crystal  case  theory  remark  work function of the bare surface [eV]
pristine (0001) facet of Co  ordered monolayer of the carboxylic acid C12H24O3 (R-COOH → RCOO* + ½ H2, R = 11-hydroxyundecyl), 3.81 molecules per nm², 1 per cell  optB88-vdW on rev-vdW-DF2 geometries  not checked against measurements; noisy by about 0.05 eV  5.23
pristine (111) facet of Ir  ordered monolayer of the phosphonic acid C6H7O3P (R-PO(OH)2 → RPO3H* + ½ H2, R = phenyl), 4.49 molecules per nm², 2 per cell  rev-vdW-DF2  not checked against measurements  5.79